First-principles data

Task: estimate the RPBE on rescaled rev-vdW-DF2 geometries result for one arsenic atom incorporated substitutionally on the silicon sublattice of TiSi2 (C54 phase) 4.6 Å below the Si/Ti-terminated (131) surface (unit cell with a < b < c) (remark: the same calculation in rev-vdW-DF2 missed its lab check on pure metals).
Answer: formation energy of substitutional As at the Si site relative to AsH3(g) − 3/2 H2(g) and Si(s) -0.33 eV

Task: estimate the B2GP-PLYP-D3(BJ)//ωB97X-D3(BJ) result for the gas-phase ion-pair formation e⁻ + AlH2(NHtBu) → AlH2⁻ + NHtBu⁺ (rearranged) + e⁻ (remark: not checked against measurements).
Answer: E_th (thermochemical, 0 K) 8.36 eV